optB86b-vdW run on bilayer van der Waals heterostructure of MgCl2 on PtSe2 with parallel AbC AbC stacking, bottom-up stacking notation, uppercase anions, strained into a commensurate 1×1 cell (remark: not checked against measurements; sensitive to the choice of valence shells) finished: vdW gap d_vdW (atomic plane to atomic plane) = 3.147 Å
LAK on r2SCAN geometries run on amorphous InGaZnO4 (cooled at 270 K/ps), Ga atom (bonded to 4 O; 3.14 Å from the defect) at an O vacancy (charge +2; the missing O was bonded to 1 In and 2 Ga; nearest metals Ga at 2.0 Å, In at 2.1 Å, In at 2.8 Å, Ga at 3.0 Å and Ga at 3.1 Å) (remark: such values missed their lab check; a learned potential made the glass) finished: nuclear quadrupole coupling constant C_Q of ⁷¹Ga = 22.9 MHz
HSE06-D3//r2SCAN+rVV10 run on BCl3 on GaAs(110) with every top Ga capped by one OH and every top As capped by one H, coverage 0.74 per nm², reacted: split into BOHCl2 (with OH from the surface, unbound) and Cl (on Ga), 1 B-Cl bond opened (remark: not checked against measurements; the surface is metastable, as it has a lower form; other products may be lower) finished: reactive adsorption energy relative to the gas-phase molecule (negative = exothermic) = -2.41 eV
DFT-r2SCAN run on amorphous In-Ga-Zn oxide (In:Ga:Zn = 2:3:1), O atom (bonded to 1 In, 2 Ga and 1 Zn; 3.99 Å from the defect) at an O vacancy (charge +2; the missing O was bonded to 1 In and 2 Ga; nearest metals Ga at 1.9 Å, Ga at 2.3 Å, In at 2.5 Å, In at 3.0 Å and Ga at 3.2 Å) (remark: such values missed their lab check; a learned potential made the glass) finished: ¹⁷O NMR quadrupolar coupling parameter C_Q = 1.80 MHz, quadrupole asymmetry parameter η = 0.61
rev-vdW-DF2 run on Ta(NMe2)5 adsorbed on bare TiN(111), ending in Ti, coverage 0.68 per nm², reacted: split into TaC8H22N4 (on Ti), 2 × H (on Ti) and C2H6N (on Ti), 1 Ta-N and 2 C-H bonds opened and 1 Ta-H bond formed (remark: the same calculation in r2SCAN+rVV10 missed its lab check; other products may be lower) finished: reactive adsorption energy relative to the gas-phase molecule (negative = exothermic) = -7.47 eV
DFT-PBEsol run on polar orthorhombic (Pca21) HfO2 with Gd on 12.5% of the cation sites and compensating vacancies on 3.12% of the O sites, (001) film at 0% biaxial strain, one quasi-random Hf28Gd4O62 cell, uniform polarization reversal with oxygen crossing the cation planes, through Pbcm (remark: the same calculation in r2SCAN+rVV10 missed its lab check; real films switch at far lower fields) finished: Ec (intrinsic, max. path slope, forward) = 21.2 MV/cm, intrinsic coercive field for backward switching, from the steepest slope of the energy path = 30.5 MV/cm
ωB97M-V/C-PCM//B3LYP-D4 run on Si–O bond cleavage in SiF3-OSiH3 (a cluster model of SiO2) by H3PO4 in aqueous solution, 4 added explicit waters, c(etchant) = 1 mol/L, along the associative path (remark: this method missed its lab check) finished: Gibbs free energy of the fourth transition state (H transfer) relative to the separated reactants at 25 °C = 34.3 kJ/mol, free energy of the adduct INT4 relative to the isolated reactants at 25 °C = 23.2 kJ/mol, relative free energy ΔG of the Si–O bond-breaking transition state TS5 at 25 °C (separated reactants taken as zero) = 48.9 kJ/mol, ΔG of the product complex vs. separated reactants (25 °C) = 40.4 kJ/mol
HISS + transition-state theory with a kT/h prefactor run on a Ge dangling bond (backed by three Si) near the interface of SiO2 on relaxed Si0.75Ge0.25(001), 0.5 Å into the Si0.75Ge0.25 from interface 2, total charge 0, reaction: Ge-H → bare Ge + H in a nearby bond (remark: one path at one site in one model; more than one step, with one saddle converged; the products have a lower arrangement; the same calculation in HSE06 missed its lab check) finished: log10 kr (s⁻¹, ZPE-corrected, T = 125 °C) = 8.4, log10 kr (s⁻¹, ZPE-corrected, T = 400 °C) = 10.5
B2GP-PLYP-D3(BJ)//ωB97X-D3(BJ) run on gaseous SnCl4(PH3), name: tetrachloro(phosphine)tin (remark: not checked against measurements) finished: adiabatic electron affinity (anion is a weakly bound complex of fragments) = 2.43 eV, E(neutral) − E(anion) at the optimised anion geometry (weakly bound fragments) = 3.69 eV
HSE06 ΔSCF on r2SCAN+rVV10 geometries run on bare GaN (10-10) substrate, surface Ga atom (bonded to 3 N, and to O of the adsorbate; 0.1 Å below the adsorbate-free surface's top heavy atom) beside intact adsorbed H2O2, coverage 1.01 × 10¹⁴ cm⁻² (remark: its lab check passed, but had no case like this; at best metastable, as a reacted form is lower) finished: ΔBE(Ga 2p3/2) vs. the substrate peak = 0.53 eV
transition-state theory on rev-vdW-DF2//r2SCAN+rVV10 run on diamond(111), with one H on each top C atom, etch step (*C)2CH2 + H(g) → (*C)CH3 + *C• (H• breaking the C-C back bond; once the site has reacted with 1 H2), 0.88 nm² cell (remark: r2SCAN+rVV10 missed its lab check on barriers; semilocal DFT tends to lower or remove radicals' barriers) finished: common logarithm of the reaction frequency per free site in s⁻¹ at 25 °C, gas supplied at 1 Torr = -8.1, common logarithm of the reaction frequency per free site in s⁻¹ at 250 °C, gas supplied at 1 Torr = -2.4, common logarithm of the reaction frequency per free site in s⁻¹ at 600 °C, gas supplied at 1 Torr = 0.6, log10 of the surface reaction rate constant in s⁻¹ at 25 °C, from the adsorbed state = -3.1
ωB97M-V with measured sublimation enthalpies and rev-vdW-DF2's formation energy of the solid run on MoF6(g) + (21/2) SiH2Cl2(g) ⟶ MoSi2(s) + (3/2) SiF4(g) + 7 SiHCl3(g) + 7 H2(g) (remark: this method missed its lab check) finished: heat of reaction at 298 K (ΔH) = -10.68 eV
rev-vdW-DF2 run on solid Ga(C13H30N3S)(Me)2 (C13H30N3S has SMILES CC(C)(C)N=S(C)(=NC(C)(C)C)[N-]C(C)(C)C), molecular crystal, space group P21/c, 8 formula units per primitive cell, hypothetical packing copied from the Al analogue, an ordered model of a disordered crystal finished: density = 1.206 g/cm^3, lattice parameter along the unique axis = 16.297 Å
ωB97M-V/SMD//B3LYP-D4 run on second transition state for aqueous HF cleaving the Si-Si bond of the Si model cluster Si(SiH3)(OH)2-SiH3, 4 further explicit waters, etchant at 1 mol/L, associative path; at this point: Si-Si breaks and 2 H transfers finished: Si(central)–Si(leaving) Wiberg index = 0.18, IAO partial charge of the central Si = 1.50 e, IAO charge on the leaving Si = -0.25 e
r2SCAN+rVV10 run on antiparallel bilayer of CdCl2 on SnSe2 with its upper layer shifted 5/12 of the cell's long diagonal from AbC CbA stacking, strain-matched to a common lattice, stacking letters run upward with anion sites capitalized, AbC AcB falls at 1/3 (remark: not checked against measurements) finished: energy measured from that of the AbC AcB stacking sequence = 7.87 meV per unit cell, vdW gap d_vdW (atomic plane to atomic plane) = 3.198 Å, potential step (top vacuum minus bottom vacuum) = 61.5 mV
DFT-HSE06 run on galena (PbS), Ni interstitial (Ni_i) (remark: a lower state may be missing; a further charge may be stable; this method missed its lab check) finished: lower limit of the stable charge states = 0.00 e